With MACE-MPA-0 (machine-learned potential), we obtain for a nanosheet of MoW<sub>3</sub>Se<sub>6</sub>Te<sub>2</sub> a mixing energy relative to isostructural W<sub>2</sub>Se<sub>3</sub>Te and Mo<sub>2</sub>Se<sub>3</sub>Te sheets of -2.594 meV/atom.